Within hybrid DFT (HSE06), Ta6WPd (I4/mmm) is found to have a bulk modulus of 222 GPa.
YSc2Pd3 (P4/mmm) (external pressure of 2.5 GPa) was studied in DFT-LDA, where its density of states within about 0.2 eV of the Fermi level equals 0.685 states/eV per atom.
Within DFT (PBEsol), PtPd3Ni4 (I4/mmm) is found to have a transverse speed of sound in a polycrystal of 2.692 km/s and an elastic Debye temperature of 385.2 K.
LiIn2Te3I (Cm) was studied in DFT (PBEsol), where its hole mass (harmonic mean over directions) equals 0.371 m_e.
Within PBEsol+DMFT, Co2Al2Sn (P-3m1) is found to have a theoretical band gap of 0.00 eV.
Within DFT (r2SCAN), CoPt2 (I4/mmm) is found to have a density of states within about 0.2 eV of the Fermi level of 0.694 states/eV per atom, a mean Fermi velocity of 5.360 10⁵ m/s, a spin polarisation near the Fermi level of -51.97 % and a largest spin moment on one atom of 2.192 μB.
MnFeCo2Ni4 (Pmm2) was studied in SevenNet-0 (machine-learned potential), where its shear modulus (Hill average) equals 56.13 GPa, its Young's modulus (Hill average) equals 151.1 GPa, its Poisson's ratio (Hill average) equals 0.346, its longitudinal speed of sound in a polycrystal equals 5.272 km/s, its transverse speed of sound in a polycrystal equals 2.556 km/s and its elastic Debye temperature equals 382.2 K.
Sc2PAlO6 (R3) was studied in AM05 (remark: doubtful), where its mean electron mass equals 3.12 electron masses.
Within DFT (PBEsol), Mg2PdH4 (I4/mmm) is found to have an elastic constant C33 of 189.2 GPa, an elastic constant C44 of 41.43 GPa, a Poisson's ratio (Hill average) of 0.266, a longitudinal speed of sound in a polycrystal of 5.706 km/s, a transverse speed of sound in a polycrystal of 3.224 km/s and an elastic Debye temperature of 515.1 K.
Within r2SCAN+D3(BJ), HfS5 (Cmcm) is found to have a theoretical band gap of 0.00 eV.
Within hybrid DFT (HSE06), HfTiSi2C4 (P3m1) is found to have a theoretical band gap of 1.74 eV.
Within rigid-ion Morse (force field), tetragonal SrTiO3 (I4/mcm) (+1.5% (110) biaxial strain, out-of-plane dimension fixed) (remark: doubtful) is found to have an energy relative to the unstrained cell of 6.117 meV/atom and a mean in-plane stress, positive in tension of 5.194 GPa.
Within WC, Na3SbTe4 (C2/m) (cell parameters taken from Ag3SbTe4) is found to have a density of states within about 0.2 eV of the Fermi level of 0.888 states/eV per atom.
MgLa3O (Pm-3m) (-1% uniaxial strain along [001]) was studied in OFR2, where its density of states within about 0.2 eV of the Fermi level equals 0.782 states/eV per atom.
SnHg3S4 (P-43m) (+1% equibiaxial strain in (001)) was studied in DFT (r2SCAN), where its volume equals 27.9 Å³ per atom.
LaAu4Ag (F-43m) was studied in PET-OMat-S (machine-learned potential), where its bulk modulus equals 100 GPa.
Ti3Co2Cu (P4/mmm) was studied in EAM (force field), where its bulk modulus equals 123 GPa.
Within DFT (PBEsol), Ba2CoPtN (P4/mmm) (external pressure of 4 GPa) is found to have a net moment of 0.00 μB per atom.
Within DFT (PBEsol), W3Pb (Pm-3n) (+1% equibiaxial strain in (111)) is found to have a reflectance at 589 nm of 56.63 %, a refractive index at 589 nm of 4.673, an extinction coefficient at 589 nm of 3.304, a refractive index at 193 nm of 2.158 and an extinction coefficient at 193 nm of 2.482.
Within HSEsol, Y2Zn2Cd (P4/mbm) (remark: doubtful) is found to have a density of states within about 0.2 eV of the Fermi level of 0.574 states/eV per atom.
Mo2Re2S5TeSe2 (Pm) (ε_[100] = +1%, uniaxial) was studied in HSE06+D3(BJ), where its density of states within about 0.4 eV of the Fermi level equals 0.308 states/eV per atom, its energy relative to the unstrained cell equals 0.823 meV/atom and its uniaxial stress, positive in tension equals 1.496 GPa.
CoSb2O6 (P-31m) was studied in DFT (r2SCAN), where its shear modulus (Hill average) equals 64.57 GPa, its Young's modulus (Hill average) equals 169.0 GPa, its elastic constant C11 equals 314.8 GPa, its elastic constant C12 equals 161.9 GPa, its elastic constant C13 equals 78.79 GPa and its elastic constant C33 equals 166.7 GPa.
Within DFT (r2SCAN), MgHg7Te8 (I-42m) is found to have an energy of formation of -0.30 eV per atom.
Within DFT (r2SCAN), Cr2Pd2AgAu3 (Fmmm) is found to have a lattice constant a of 7.935 Å, a lattice constant b of 8.074 Å, a lattice constant c of 8.075 Å, a density of 13.04 g/cm³ and a mean distance to the nearest neighbour of 2.830 Å.
Within HSE06+D3, C6H4F4Br2N2 (P-1) is found to have a theoretical band gap of 4.78 eV.
K2CdSi (Cmcm) was studied in DFT (r2SCAN), where its bulk modulus equals 18 GPa.
Within DFT (r2SCAN), defect chalcopyrite CdAl2Se4 (I-4) (+1.6% (001) biaxial strain, out-of-plane dimension fixed) is found to have a mean electron mass of 0.21 electron masses.
Cs2InCrCl6 (Fm-3m) was studied in hybrid DFT (HSE06) (remark: not the ground state), where its largest spin moment on one atom equals 2.921 μB and its hole mass (harmonic mean over directions) equals 0.342 m_e.
Within BEEF-vdW, NbMo2S4Se2 (P3m1) is found to have a volume of 21.2 Å³ per atom.
Hf4Fe4Cu2Rh2AlIn3 (Fmm2) (+0.5% equibiaxial strain in (001)) was studied in DFT (PBEsol), where its longest distance from Al to its first shell of neighbours equals 2.638 Å and its strain normal to the (001) plane equals -0.574 %.
Fe2NiPtGe8 (Immm) was studied in SevenNet-l3i5 (machine-learned potential), where its lowest optical phonon at the zone centre (negative if imaginary) equals -48.29 cm⁻¹.
MgCdSe2 (P-4m2) was studied in AFQMC, where its cohesive energy equals 3.076 eV/atom.